| Crystal | Space group | System | Functional | Result |
|---|---|---|---|---|
| magnesium telluride | R-3m, No. 166 | temperature: 900, bands: hse06, carriers: electrons, doping: 19 | strained cells' stresses (r²SCAN) | longitudinal modulus, as AMSET was given it 86 GPa |
| KAsS2 | Cc, No. 9 | - | r²SCAN+rVV10 | density 2.71 g/cm³; energy above competing phases -26 meV/atom; cohesive energy 3.32 eV/atom |
| NaFePtO4 | Pmc21, No. 26 | - | r²SCAN+U | largest atomic moment 3.97 μB; magnetisation 0.00 T; lead of parallel spins over the best other order -4 meV per magnetic atom |
| tetragonal zircon bismuth vanadate | I41/amd, No. 141 | - | r²SCANh | net magnetic moment 0.00 μB per atom |
| La2ZnO2 | I4/mmm | - | r2SCAN | resistivity at 300 K of a square wire 8 nm wide in r2SCAN, with any correction for spin-orbit coupling 55.6 μΩ cm; Drude lifetime of the electrons at 300 K in r2SCAN, with any correction for spin-orbit coupling 6.3 fs; phonon-limited resistivity at 77 K by Ziman's formula in r2SCAN, with any correction for spin-orbit coupling 13.06 μΩ cm; plasma energy in r2SCAN, with any correction for spin-orbit coupling 3.45 eV; rise of the phonon-limited resistivity with temperature at 300 K in r2SCAN, with any correction for spin-orbit coupling 0.355 % per K; ratio of the highest to the lowest resistivity by direction 5.06 |
| Ca2LaBiTe2 | P-3m1 | - | Meep, on r²SCAN with the gap of HSE06 | wire-grid extinction ratio at 248 nm 37.9 dB; wire-grid transmittance at 248 nm 43 % |
| (11-1) SiTe2O8 surface | P-1, No. 2 | - | r2SCAN | surface energy 1.17 J/m² |
| Sr2CuNiO4 | Amm2 | - | r²SCAN+U | formation energy -2.01 eV per atom |
| Sc3InS6 | R3, No. 146 | - | HSE06 | volume 21.4 Å³ per atom |
| K4Pt3S5 | P63/mcm | (0001) surface | r2SCAN | ionization potential 2.86 eV |
| Ag3PbGe4P6 | Fmm2, No. 42 | - | r2SCAN | shear modulus 36 GPa; Young's modulus 92 GPa |
| AgAuInSb | P3m1 | - | r2SCAN | bulk modulus 74 GPa |